First-principles data

Q: What does r²SCAN give for Nb2CuAl (I4/mmm)?
A: The crystallographic density D<sub>x</sub> is 7.300 g/cm3, the average nearest-neighbour interatomic distance is 2.793 Å, the unit-cell edge length a is 3.950 Å, the cell length c is 8.059 Å and the ⟨d<sub>NN</sub>⟩ (Nb site, 12-fold coordination) is 2.812 Å.

Task: estimate the HSE result for tetragonal Al<sub>5</sub>P<sub>2</sub>AsBi<sub>2</sub> (I-4m2).
Answer: crystallographic density D<sub>x</sub> 4.569 g/cm3, average nearest-neighbour interatomic distance 2.510 Å, unit-cell edge length a 4.138 Å, cell length c 29.29 Å and ⟨d<sub>NN</sub>⟩ (Bi site, 4-fold coordination) 2.673 Å